{"compound": "VRuCoPd", "space_group": "Pmmm, orthorhombic", "method": "r2SCAN", "S-wave velocity of the polycrystalline material [km s⁻¹]": 3.755, "Debye temperature (elastic) [K]": 532.5}
{"compound": "ScSb (scandium antimonide)", "space_group": "P2₁3, cubic", "method": "PBEsol", "polycrystalline P-wave velocity [km s⁻¹]": 4.604, "S-wave velocity of the polycrystalline material [km s⁻¹]": 2.548, "Debye temperature (elastic) [K]": 298.2}
{"compound": "Nb₂W₃", "space_group": "R3̄m, rhombohedral", "method": "PBEsol+DMFT", "largest lasting magnetic moment of any d shell in the paramagnetic regime [μB]": 0.000, "maximum instantaneous local moment of a d shell [μB]": 1.705, "ratio of the quasiparticle effective mass to the band mass": 1.037}
{"compound": "SrO₂ (strontium peroxide)", "space_group": "I4/mmm, tetragonal", "system": "at 9 GPa", "method": "LDA", "CBM effective mass [m_0]": 0.54}